compound	symmetry	theory	remark	energy of mixing from Ta2Se3 and Ta2Te3 in the P21/m structure [meV/atom]
Ta₄Te₅Se	No. 6	DFT (PBEsol)	doubtful: the cells may differ in a second way, such as a distortion that only some of them made, so their differences needn't come from the stated change	-15.68